Calculations on the aqueous oxidation of the Si-Si bond of Si(OH)-Si at a corner of a ten-atom cage cut from silicon and capped with H, as on a (111) face (a cluster model of silicon) by H2O2 (stepwise oxidation mechanism, 3 additional explicit waters, etchant concentration 1 mol/L) with r2SCAN-D4/SMD//B3LYP-D4 (remark: this method missed its lab check; the change with temperature is unreliable) yield a log10 of the Eyring rate per bond in s⁻¹ (80 °C, 1 mol/L of etchant) of 0.3.
With LDA, we obtain for rock salt AlN with B on 12.5% of the cation sites and Y on 12.5% of the cation sites (stress-free, one quasi-random Al36B6Y6N48 cell) (remark: the same calculation in r2SCAN+rVV10 missed its lab check) an energy relative to the wurtzite phase of 231.0 meV per formula unit.
With transition-state theory on ωB97M-V//r2SCAN+rVV10, we obtain for the reaction Ge-H* + HfCl4 → Ge-HfCl3* + HCl (ligand exchange on a hydrogen-ended surface) on Ge(111):H with one H bonded to each outermost Ge (A = 1.25 nm² per surface cell) (remark: not checked against measurements) a log10 of the rate constant of crossing the barrier in s⁻¹ (from the adsorbed state, 300 °C) of -4.1 and a log10 of the rate constant of crossing the barrier in s⁻¹ (from the adsorbed state, 400 °C) of -1.6.
Calculations on Ga<sub>Hf</sub> in ordered Hf<sub>0.5</sub>Zr<sub>0.5</sub>O<sub>2</sub> [Pc, No. 7] (polar orthorhombic phase, Hf and Zr in alternate (001) planes, charge 0, spin 1/2, about C1 symmetry, nucleus: Hf with 7 O at 2.02 to 2.36 Å, 2.36 Å from the atom with the most spin) with r2SCAN on HSE06 geometries (remark: a lower, rearranged state exists; the isotropic part lacks core polarization) yield an isotropic ¹⁷⁷Hf hyperfine coupling a of -12.7 MHz and an axial ¹⁷⁷Hf hyperfine coupling b (A∥ = a + 2b) of -0.39 MHz.
With r2SCAN+rVV10, we obtain for monoclinic (P21/c) HfO2 with Dy on 6.25% of the cation sites and compensating vacancies on 1.56% of the O sites (stress-free, one quasi-random Hf30Dy2O63 cell) (remark: not checked against measurements) a Hill bulk modulus of 198 GPa and a Hill shear modulus of 97 GPa.
Calculations on an O atom (bonded to 4 In; 3.05 Å from the defect) at an O vacancy (charge 0; the missing O was bonded to 3 In and 1 Zn; nearest metals In at 1.7 Å, In at 2.1 Å, Zn at 2.3 Å, In at 2.4 Å and Zn at 3.3 Å) in amorphous indium gallium zinc oxide with an atomic ratio of In:Ga:Zn = 4:1:1 with HSE06 on r2SCAN geometries (remark: such values missed their lab check; a learned potential made the glass; it may ionize in a larger cell) yield a quadrupole coupling C_Q of ¹⁷O of 2.61 MHz.
With PBE0-D3(BJ)//ωB97X-D3(BJ), we obtain for the vapor-phase elimination of atomic F from ZrH<sub>2</sub>F to give ZrH<sub>2</sub> (remark: not checked against measurements) a bond dissociation energy at 0 K of 6.74 eV.
Calculations on bis(ethylcyclopentadienyl)ruthenium adsorbed on a full inhibitor layer of (dimethylamino)trimethylsilane (bound by SiMe3(NMe2) + H* → SiC3H9* + C2H7N; 2.8 per nm²), less one molecule per cell, on Cu<sub>2</sub>O(100) with a bridging OH density of 5.6 nm⁻², as a model of the native oxide on Cu (A = 1.43 nm² per cell) with optB88-vdW//r2SCAN+rVV10 (remark: not checked against measurements) yield a molecular adsorption energy (negative if bound) of -1.07 eV.
Calculations on gaseous InH2(NMe2)⁺ (doublet, cation of: (dimethylamido)dihydridoindium) with ωB97X-D3(BJ) yield a Hirshfeld charge on the In atom of 0.75 e, a Hirshfeld charge on each lone H on the central In of -0.07 e, a Hirshfeld charge on the dimethylamido ligand of 0.39 e, a Hirshfeld spin population on the In atom of 0.03, a Hirshfeld spin population on each lone H on the central In of 0 and a Hirshfeld spin population on the dimethylamido ligand of 0.97.
With optB88-vdW//rev-vdW-DF2, we obtain for CHF<sub>3</sub>/Rh(111) (remark: the same calculation in rev-vdW-DF2 missed its lab check) an adsorption energy (negative if bound) of -0.25 eV and a formation energy (against HF(g), CH4(g) and H2(g)) of 1.73 eV.
Calculations on (111) cleavage through a layer of substitutional Sc on Cu sites in copper [Fm-3m, No. 225] (Sc coverage 4.52 atoms nm⁻² or 1 per 4 primitive 1×1 cells of the plane, no net cell charge, cut through a 2.06 Å interlayer gap, Sc embedded in the bulk before separation) with r2SCAN yield a Bader charge of Sc of 1.46 e, a shortest Sc-Cu distance of 2.527 Å and an expansion normal to the sheet of 0.23 Å.
With transition-state theory on HSE06-D3(BJ)//r2SCAN+rVV10, we obtain for the reaction GeCl4(g) → GeCl3* + Cl* (dissociative adsorption; GeCl3 goes to the Si atom and Cl to the Ge atom) at neighbouring atoms of two dimers in one row (bare Si and bare Ge) on H/Si(001)-(2×1), H-covered everywhere but the reaction site (A = 2.36 nm² per surface cell) (remark: r2SCAN+rVV10 missed its lab check on barriers; a lower path may exist) a log10 of the rate of crossing the barrier in s⁻¹ (from the gas at 1 Torr, per free site, 400 °C) of 3.6, a log10 of the rate of crossing the barrier in s⁻¹ (from the gas at 1 Torr, per free site, 600 °C) of 3.3, a log10 of the rate of crossing the barrier in s⁻¹ (from the gas at 1 Torr, per free site, 800 °C) of 3.1, a log10 of the rate of crossing the barrier in s⁻¹ (from the gas at 1 Torr, per free site, 1000 °C) of 3.0, a log10 of the rate constant of crossing the barrier in s⁻¹ (from the adsorbed state, 400 °C) of 10.8 and a log10 of the rate constant of crossing the barrier in s⁻¹ (from the adsorbed state, 600 °C) of 11.2.